{"formula": "Hf₅Ge₃", "sg": "P6₃/mcm", "case": "La substituting for Hf (8-fold site), 1 in 20", "xc": "HSE06", "remark": "doubtful", "substitutional energy [eV]": 2.17}
{"formula": "Co₂La", "sg": "P6/mmm", "case": "Lu substituting for La, 1 in 8", "xc": "optB88-vdW", "remark": "doubtful: it includes the strain energy of another functional's geometry", "substitutional energy [eV]": -0.33}
{"formula": "Bi₅SbSe₂Te₇", "sg": "P1", "case": "Br substituting for Se (next to 6 Bi), 1 in 4", "xc": "HSE06+D3(BJ)", "remark": "doubtful", "substitutional energy [eV]": 0.09}
{"formula": "GaCr₂C MAX phase", "sg": "P6₃/mmc", "case": "Hg substituting for Ga, 1 in 8", "xc": "r²SCAN", "remark": "doubtful: the cells may be in different spin or electronic states, so their differences needn't come from the stated change", "substitutional energy [eV]": -0.17}
{"formula": "SiSe₂", "sg": "P2₁/c", "case": "Cr substituting for Si (site 1 of 2), 1 in 8", "xc": "r2SCAN+D3(BJ)", "substitutional energy [eV]": 0.66}
{"formula": "InAsO4", "sg": "Cmcm", "case": "Sn substituting for In, 1 in 8", "xc": "MACE-MPA-0 (machine-learned potential)", "substitutional energy [eV]": 0.06}
{"formula": "AlGa₃P₂Sb₂", "sg": "R3m", "case": "Ge substituting for Ga (site 1 of 3), 1 in 12", "xc": "PBEsol", "substitutional energy [eV]": 1.05}
{"formula": "Ca₃LiSbO₆", "sg": "R3̄c", "case": "Sn substituting for Sb, 1 in 4", "xc": "PBEsol", "substitutional energy [eV]": 1.96}
{"formula": "YRuSi", "sg": "P4/nmm", "case": "Ti substituting for Ru, 1 in 8", "xc": "rMS-RPBEl", "remark": "doubtful: it includes the strain energy of another functional's geometry", "substitutional energy [eV]": 1.28}
{"formula": "Cu₂BeSiTe₄", "sg": "I4̄2m", "case": "Bi substituting for Te, 1 in 16", "xc": "PBEsol", "remark": "doubtful", "substitutional energy [eV]": 1.07}
{"formula": "Ti5Si4", "sg": "P41212", "case": "Al substituting for Si (site 2 of 2), 1 in 16", "xc": "HSE06", "substitutional energy [eV]": 1.35}
{"formula": "Ruddlesden-Popper Ni₂K₃F₇", "case": "Se substituting for F (site 3 of 3), 1 in 14", "xc": "HSE06", "remark": "not the ground state", "substitutional energy [eV]": 6.13}
{"formula": "CuPd₃SrB", "sg": "P6/mmm", "case": "In substituting for Pd, 1 in 18", "xc": "HSE06", "remark": "doubtful: it includes the strain energy of another functional's geometry", "substitutional energy [eV]": 1.56}
{"formula": "Al₂Ga₃In₃P₈", "sg": "P222", "case": "Zn substituting for Al, 1 in 4", "xc": "HSE06", "remark": "doubtful: it includes the strain energy of another functional's geometry", "substitutional energy [eV]": 1.82}
{"formula": "V3GaC", "sg": "Cmcm", "case": "B substituting for C, 1 in 6", "xc": "optPBE-vdW", "remark": "doubtful: it includes the strain energy of another functional's geometry", "substitutional energy [eV]": 0.89}
{"formula": "Cu₄PtNb", "sg": "F4̄3m", "case": "Zn substituting for Cu, 1 in 16", "xc": "PBEsol", "substitutional energy [eV]": -0.22}
{"formula": "InCu₃Ag₂", "sg": "P3m1", "case": "Zn substituting for Ag (site 3 of 4), 1 in 16", "xc": "HSE06", "remark": "doubtful: it includes the strain energy of another functional's geometry", "substitutional energy [eV]": -0.23}
{"formula": "AlB₂", "sg": "P6/mmm", "case": "Cu substituting for Al, 1 in 8", "xc": "HSE06", "remark": "doubtful: it includes the strain energy of another functional's geometry", "substitutional energy [eV]": 0.46}
{"formula": "Hf3S5Te", "sg": "P3m1", "case": "As substituting for S (site 3 of 5), 1 in 20", "xc": "r²SCAN", "remark": "doubtful: it includes the strain energy of another functional's geometry", "substitutional energy [eV]": 2.73}
{"formula": "Ni₂Cu₂Ca₃As₄", "sg": "P3̄m1", "case": "Ti substituting for Ca (next to 6 As and 6 Cu), 1 in 9", "xc": "SevenNet-0 (machine-learned potential)", "substitutional energy [eV]": 1.48}
{"formula": "HZn₂BO₄", "sg": "P2₁", "case": "Fe substituting for Zn (site 2 of 2), 1 in 8", "xc": "HSE06", "substitutional energy [eV]": 0.09}
{"formula": "SnInNi₆", "sg": "P4/mmm", "case": "Fe substituting for Ni (next to 2 In, 8 Ni and 2 Sn), 1 in 24", "xc": "PET-OMat-S (machine-learned potential)", "substitutional energy [eV]": 0.42}
{"formula": "G-phase Al₁₆Ni₇Ti₆", "case": "Si substituting for Al (12-fold site), 1 in 16", "xc": "PBEsol", "substitutional energy [eV]": -0.57}
{"formula": "LaCuPdSb2", "sg": "Cmme", "case": "In substituting for Sb (4-fold site), 1 in 12", "xc": "r2SCAN+SOC", "remark": "doubtful: it includes the strain energy of another functional's geometry", "substitutional energy [eV]": -0.06}